Simulation summary

B2GP-PLYP-D3(BJ)//ωB97X-D3(BJ) run on gas-phase dissociative electron attachment e⁻ + BCl3(NMe3) → BCl3⁻ + NMe3 (remark: not checked against measurements) finished: 0 K thermochemical threshold energy = 0.87 eV
r2SCAN + a Boltzmann size-effect model run on Ta₂Si (I4/mcm, no. 140), averaged over orientations, single crystal with fully diffuse surfaces (remark: not checked against measurements; its bulk resistivity comes from a calculation that missed its lab check) finished: resistivity of a 5 nm wide square wire at 295 K = 71.7 μΩ cm, resistivity of a 10 nm wide square wire at 295 K = 54.2 μΩ cm, resistivity of a 20 nm wide square wire at 295 K = 45.6 μΩ cm, resistivity of a 50 nm wide square wire at 295 K = 40.8 μΩ cm
r2SCAN+rVV10//rev-vdW-DF2 run on breakdown of Al(C₂H₅)₃ already adsorbed on Al/Ir-terminated IrAl(110) into Al(C₂H₅)₂* and C₂H₅* (remark: the same calculation in rev-vdW-DF2 missed its lab check; it probably has a faster way to split; no saddle, as the path falls straight to the products) finished: apparent barrier along the proposed path, referenced to the gas-phase reactant = -2.34 eV
r²SCAN run on interstitial F at the (211) twin boundary in θ-CuAl2, 2.71 solute atoms per nm² (remark: may include another fault beside the boundary) finished: shortest F–Al interatomic distance = 1.83 Å, normal expansion relative to the clean grain boundary = 0.17 Å
PBE0-D3(BJ) run on gaseous Sb(NH2)3 finished: total dipole moment = 0.88 D, HOMO eigenvalue = -6.65 eV, calculated HOMO–LUMO gap = 6.13 eV, zero-point vibrational energy = 200.8 kJ mol⁻¹, S⦵(298 K) = 347 J/(mol K), harmonic wavenumber of the strongest infrared band = 469 cm^-1
r2SCAN+rVV10 run on shorted MIM capacitor with a wurtzite Al₀.₆₇Sc₀.₃₃N(0001) dielectric and Pt(111) electrodes, 8 cation planes thick, ordered alloy with zigzag chains of the rarer cation, fcc Pt strained to fit the film, abrupt single-domain model, with 1/3 N removed and 1/3 O added for each outermost cation at its top interface, polarized away from the top interface, planes counted from the interface that the polarization points away from (remark: not checked against measurements) finished: local density of states at the Fermi energy in cation plane 1 = 0.020 per eV per cation, local density of states at the Fermi energy in cation plane 2 = 0.0024 per eV per cation, local density of states at the Fermi energy in cation plane 3 = 0.00032 per eV per cation, local density of states at the Fermi energy in cation plane 4 = 8.2e-05 per eV per cation, local density of states at the Fermi energy in cation plane 5 = 0.00035 per eV per cation, local density of states at the Fermi energy in cation plane 6 = 0.00084 per eV per cation
rev-vdW-DF2 run on clean, 2×1-reconstructed (001) face of silicon, band of the skeletal bend at C bonded to four Si (mixed with the motion of the slab's own bonds; symmetric Si-C stretch of C bonded to four Si; one mode per cell) at the reacting site after the step SiH2Cl2(g) → SiHCl2* + H* (at the two atoms of one dimer (bare Si and bare C)), 2.4 nm² cell (remark: the product may have lower forms) finished: harmonic vibrational frequency = 562 cm^-1
r2SCAN+rVV10 run on HCl/hydroxylated In₂O₃(111) (bixbyite, 1.1 HCl per nm² adsorbed on a surface with 3.4 bridging OH per nm²), 1.78 nm² cell (remark: a rebuilt layer, which a real surface needn't reach; from a provisional projection) finished: initial-state average ICOHP of the back bonds to O left unbroken, for surface In that gains 1 added Cl neighbours = -3.52 eV, mean ICOHP of the intact In–O back bonds after modification, for surface In bonded to 1 added Cl = -3.45 eV